At the hybrid DFT (HSE06) level, Pt$_4$Ag$_2$SeS$_5$ in Cm shows a ΔE$_f$ of -0.45 eV atom⁻¹.
According to hybrid DFT (HSE06), a neutral N interstitial in MgZrGa2 in P4/mmm (32-atom cell) has a density of electronic states g(E) within roughly 0.4 eV on either side of the Fermi level of 0.281 states/eV per atom.
According to r2SCAN+SOC, La$_2$Ir$_2$Pt$_2$P$_3$ in I-4m2 has a density of electronic states g(E) within roughly 0.2 eV on either side of the Fermi level of 0.374 states/eV per atom.
According to vdW-DF, a neutral vacancy on the zirconium sublattice (VZr) (site 1 of 2) in Zr$_3$MoRu$_2$Si$_3$ in Cm (27-atom cell, from the pure elements) (remark: doubtful: it includes the strain energy of another functional's geometry) has a ΔE$_f$ of 4.04 eV.
According to CAM-B3LYP, Cu6SnWSe8 in F-43m has a calculated largest E$_g$ near the Fermi energy of 3.714 eV and a calculated HOMO-LUMO energy gap ΔE$_{HL}$ of 3.714 eV.
At the HSE12 level, O substituting for C (site 2 of 8) in Hf3Ta4NbC8 in Cm (1 in 24) shows a density of electronic states g(E) within roughly 0.4 eV on either side of the Fermi level of 0.208 states/eV per atom.
According to DFT (r2SCAN), a manganese dopant on a vanadium site (Mn$_{\mathrm{V}}$) in VIn$_2$AlO$_6$ in R3 (1 in 4) has an energy of substitution of 1.63 eV.
At the optB88-vdW level, the (110) surface of La2AsSe in P4/mmm (9.1 Å film) (remark: doubtful) shows an electron work function of 3.01 eV.
At the DFT (r2SCAN) level, the (001) surface of Mg5In6Ga in Immm (6.7 Å film) shows a nearest-neighbor distance averaged over all atoms of 3.113 Å, a slab thickness between the outermost nuclei of 4.681 Å and a shortest nearest-neighbor distance of 3.061 Å.
According to optB88-vdW, the (10-11) surface of SrMn2F6 in P-31m (10.5 Å film) has a magnetic moment of 1.11 μB/atom.
At the MACE-MPA-0 (machine-learned potential) level, ScHfRuCo in F-43m shows a mean atomic volume of 16.1 Å3/atom.
At the EAM (force field) level, Mg$_2$Pd$_2$Ag$_9$Au$_3$ in Amm2 shows a shear modulus (VRH average) of 29.41 GPa, a Hill-averaged Young's modulus of 80.42 GPa, a frequency of the highest optical mode at Γ in the computed cell of 297.7 cm^-1, a ΔE$_{mix}$ vs. I4/mmm MgPdAu$_6$ and I4/mmm MgPdAg$_6$ of 3.552 meV per atom, a Poisson's ratio from the Hill-averaged bulk and shear moduli of 0.367 and an isotropic aggregate V$_P$ of 3.558 km/s.
According to r2SCAN+D3(BJ)-ATM, the (010) face of Sr$_2$GeO$_4$ in Fddd (10.4 Å film) has a specific surface energy of 1.17 J m-2.
According to MACE-MPA-0 (machine-learned potential), Ti$_6$C$_3$SO in C2 has a mean atomic volume of 11.9 Å3/atom.
According to r2SCAN+rVV10, a neutral vacancy on the selenium sublattice (v$_{\mathrm{Se}}$) (site 1 of 3) in W$_3$VS$_5$Se$_3$ in Pm (24-atom cell) has a density of electronic states g(E) within roughly 0.4 eV on either side of the Fermi level of 0.305 states/eV per atom.
At the N12 level, tetragonal Bi2CuY(100) surface in P4/nmm, tetragonal (film thickness 6.7 Å) shows an electron work function of 3.71 eV.
According to DFT-PBEsol, FeCoAl$_2$ in P4/mmm has a density of electronic states g(E) within roughly 0.4 eV on either side of the Fermi level of 0.780 states/eV per atom, a spin polarization around the Fermi energy of -37.18 % and a largest on-site spin moment of 0.549 μ_B.
According to DFT (r2SCAN), a neutral zirconium antisite on the sodium site (ZrNa) in NaAu$_3$ZrTe$_4$ in P-43m (36-atom cell) has an average outward relaxation of the first-neighbor shell around the defect of -0.144 Å and a maximum host-atom displacement of 0.144 Å.
According to DFT (r2SCAN), a neutral vacancy on the beryllium sublattice (VBe) (site 1 of 2) in Mg$_2$BeCdS$_4$ in R3m (64-atom cell) has a calculated largest E$_g$ near the Fermi energy of 2.050 eV and a calculated HOMO-LUMO energy gap ΔE$_{HL}$ of 0.324 eV.
At the hybrid DFT (HSE06) level, a lanthanum dopant on a barium site (LaBa) in BaCuAs in P2$_1$3 (1 in 16) shows an energy of substitution of 0.37 eV.
At the PBEsol+DMFT level, Ti6Cd2P in P-62m shows a maximum dynamically screened moment of a d shell in the paramagnetic state of 0.347 μ_B, a largest unscreened (instantaneous) d-shell local moment of 1.734 μ_B and a mass enhancement m*/m of 1.298.
At the hybrid DFT (HSE06) level, a zinc dopant on a silicon site (ZnSi) (next to 6 Ni and 2 Si) in PtNi$_3$Si$_4$ in P2$_1$/m (1 in 16) shows an energy of substitution of 0.35 eV.
According to rVV10, HfTeHI in R3m has a harmonic average of the effective mass of holes over crystal directions of 0.661 m0.
At the PBEsol+DMFT level, the (11-20) face of RuPt$_2$Au in R-3m (4.1 Å film) shows a maximum dynamically screened moment of a d shell in the paramagnetic state of 0.530 μ_B, a largest unscreened (instantaneous) d-shell local moment of 1.708 μ_B and a mass enhancement m*/m of 1.206.